The complex formed by phosphorus replacing silicon and oxygen replacing nitrogen in β-silicon nitride (charge +1, spin 1/2, on the N site with 3 Si at a mean 1.73 Å, about Cs symmetry, nucleus: N with 3 Si at 1.74 to 1.75 Å, 2.61 Å from the atom with the most spin) was studied in PBEsol on HSE06 geometries (remark: this charge is never the stable one), where its isotropic hyperfine parameter A_iso of ¹⁴N equals 3.69 MHz, its ¹⁴N anisotropic hyperfine constant b (A∥ = a + 2b) equals 3.21 MHz, its ¹⁴N quadrupole coupling constant e²qQ/h equals -1.74 MHz and its atomic spin population (Voronoi partitioning) equals 0.064 electrons.
Within r²SCAN on HSE06 geometries, the complex formed by a vacancy on the gallium sublattice and silicon replacing gallium in GaN (gallium nitride) (charge -1, spin 1/2, about C1 symmetry, nucleus: N with 3 Ga at 1.92 to 1.93 Å, with the most spin) (remark: in a test radical the isotropic part was over 25% off the all-electron value) is found to have an isotropic hyperfine parameter A_iso of ¹⁴N of 59.9 MHz and a ¹⁴N anisotropic hyperfine constant b (A∥ = a + 2b) of 36.6 MHz.
Within PBEsol on HSE06 geometries, the complex formed by hydrogen at an interstitial site and a vacancy on the aluminum sublattice in AlN (aluminum nitride) (charge -1, spin 1/2, about Cs symmetry, nucleus: N with 3 Al at 1.80 to 1.82 Å, 3.36 Å from the atom with the most spin, mean of 2 alike) is found to have an isotropic hyperfine parameter A_iso of ¹⁴N of 5.99 MHz, a ¹⁴N anisotropic hyperfine constant b (A∥ = a + 2b) of 5.04 MHz and an atomic spin population (Voronoi partitioning) of 0.111 electrons.
Al on Si's site next to interstitial H in Si2N2O (Cmc21) (charge +1, spin 1/2, about C1 symmetry, nucleus: N with 2 Si at 1.77 Å and 1 Al at 1.88 Å, with the most spin) was studied in DD-PBE0 on HSE06 geometries, where its isotropic hyperfine parameter A_iso of ¹⁴N equals 25.8 MHz, its ¹⁴N anisotropic hyperfine constant b (A∥ = a + 2b) equals 37.9 MHz, its ¹⁴N quadrupole coupling constant e²qQ/h equals 4.95 MHz and its atomic spin population (Voronoi partitioning) equals 0.808 electrons.